First-principles data

BEEF-vdW on rescaled rev-vdW-DF2 geometries predicts that outward diffusion of H at the Si/Ti-terminated Ti5Si3(0001) surface (2.1 H atoms/nm², from its most stable site up to 2.15 Å deep to that on the surface) (remark: not checked against measurements) has an overall activation barrier Ea (not ZPE-corrected) of 0.02 eV.
PBEsol on HSE06 geometries predicts that Ga on Hf's site next to N on O's site in HfZrO4 (Pc) (polar orthorhombic phase, Hf and Zr in alternate (001) planes, charge +1, spin 1/2, on the O site with 2 Hf and 1 Zr at a mean 2.11 Å, about C1 symmetry, nucleus: Hf with 7 O at 2.08 to 2.30 Å, 3.07 Å from the atom with the most spin) has a net spin within the atom's Voronoi cell of 0.010 electrons.